First-principles data

Q: What does r²SCAN give for Ba2PbWO6(11-2) surface (space group C2/m)?
A: The surface energy is 0.4 J m⁻².

Task: estimate the r²SCAN result for Tb3Pd3Ga8(100) surface (space group Cmcm).
Answer: surface energy 1.3 J m⁻²

Task: estimate the r²SCAN result for Pr2NiSn6(111) surface (space group Cmmm) (nonmagnetic calculation).
Answer: surface energy 0.9 J m⁻²

Task: estimate the r²SCAN result for the (001) surface of Cu21W11Se4S40 (space group C2).
Answer: surface energy 0.6 J m⁻²

Q: What does r2SCAN+rVV10 give for Ra2PdO3(001) surface (space group Immm)?
A: The surface energy is 0.6 J m⁻².

Task: estimate the r2SCAN+rVV10 result for the (10-2) surface of CsW2ReTe3 (space group P21/m).
Answer: surface energy 0.3 J m⁻²

Task: estimate the r²SCAN result for the (10-16) surface of Fe8Ga (space group P-3m1).
Answer: surface energy 2.5 J m⁻²

Task: estimate the r2SCAN+rVV10 result for thorium monosilicide(210) surface (space group Pnma).
Answer: surface energy 1.4 J m⁻²

Task: estimate the r²SCAN result for L10 MnGa(100) surface.
Answer: surface energy 1.5 J m⁻²

Task: estimate the r²SCAN result for tetragonal BaNi2P4(321) surface (nonmagnetic calculation).
Answer: surface energy 0.7 J m⁻²

Task: estimate the r²SCAN result for BaPd7ClF15(01-12) surface (space group R3) (remark: may be polar).
Answer: surface energy 0.7 J m⁻²

Task: estimate the r2SCAN+rVV10 result for InSb2Se3S3(11-21) surface (space group P-3m1).
Answer: surface energy 0.4 J m⁻²